Calculated properties

Crystal	Case	Theory	Remark	Bond length O-H [Å]	Bond length O-Zr [Å]	Hydrogen-bond length from H to its acceptor (accepted from N) [Å]
hydroxylated monoclinic ZrO2(-111), with 4.5 bridging OH per nm²	surface O atom (bonded to H and Zr; accepting an H bond from N; 0.4 Å above the adsorbate-free surface's top heavy atom) beside intact adsorbed (3-aminopropyl)triethoxysilane, coverage 0.75 per nm²	r²SCAN+rVV10	a bond of the surface opens	0.96	2.06	1.82